First-principles data

A neutral iron-on-nickel antisite defect in FeNi2 (space group P-3m1) (in the iron-rich limit, using a cell of 27 atoms) was studied in PET-OMat-S (machine-learned potential), where its defect formation enthalpy ΔHf equals -0.02 eV.
Within hybrid DFT (HSE06), the (010) surface of NaBi2NbO6 (space group P21/c) (6.0 Å film) is found to have an electron affinity χ of 2.61 eV.
Osmium incorporated on the iron sublattice in Ba3Fe2O9Ru (space group P-3m1) (substituted fraction x = 1/4) was studied in DFT-PBEsol (remark: doubtful), where its density of electronic states g(E) within roughly 0.4 eV on either side of the Fermi level equals 0.372 states/eV per atom, its spin polarisation near the Fermi level equals -22.27 %, its M_tot per cell equals 14.27 μB and its largest atomic spin magnetic moment equals 3.565 μB.
Within BEEF-vdW, the (1 1 0) face of BeN2OSr3 (space group P4/mmm) (5.3 Å thin film) (remark: doubtful: it includes the strain energy of another functional's geometry) is found to have a specific surface energy of 0.55 J/m².
The (001) surface of HfPtPd2 (space group Cmcm) (9.2 Å film) was studied in PET-MAD-S 1.6 (machine-learned potential), where its specific surface energy equals 1.84 J/m².
Hf substituting for Zr (site 2 of 3) in Zr3TiSb2As2 (space group P3m1) (1 in 12) was studied in hybrid DFT (HSE06), where its substitution energy equals 0.41 eV.
The (100) surface of Sc2Pd2Sn (space group P4/mbm) (15.0 Å film) was studied in hybrid DFT (HSE06) (remark: doubtful: it includes the strain energy of another functional's geometry), where its specific surface energy equals 1.41 J/m².
Within HSEsol, CoRuV2 (space group P4/mmm) is found to have a net magnetization of 0.75 μB per atom.
Within BEEF-vdW, Te3V2 (space group C2/m) is found to have a density of electronic states g(E) within roughly 0.2 eV on either side of the Fermi level of 0.632 states/eV per atom.
Pd4Te (space group P-421c) was studied in rev-vdW-DF2, where its calculated electronic band gap equals 0.00 eV.
The (0001) face of AsCuZn (space group P-3m1) (14.4 Å thin film) was studied in WC, where its density of electronic states g(E) within roughly 0.2 eV on either side of the Fermi level equals 0.422 states/eV per atom.
Ge3SeTe2 (space group P3m1) was studied in DFT-PBEsol, where its lowest zone-center optical phonon frequency (negative if imaginary) equals 64.83 1/cm.
Within DFT (r2SCAN), ordered VNi4Al0.5Ga0.5 (space group P-1) is found to have a transverse wave speed cT in a polycrystalline solid of 3.103 km/s and a θD^el of 462.9 K.
Within hybrid DFT (HSE06), the (1 0 0) face of Al5Ni4Ru (space group C2/m) (11.8 Å thin film) is found to have an electron work function of 4.22 eV.
Within PET-OMAD-S (machine-learned potential), the (0 1 0) face of Ba2GeO2Te2 (space group P21/m) (9.6 Å thin film) is found to have a specific surface energy of 0.34 J/m².
Within DFT (LDA), the (11-20) surface of YZr2N3 (space group P-3m1) (9.8 Å film) is found to have an electron work function of 2.36 eV.